First-principles data

We ran rMS-RPBEl on SrW2O6 (C2/m) (-1% (001) biaxial strain) and found that its computed band gap Eg is 1.5 eV.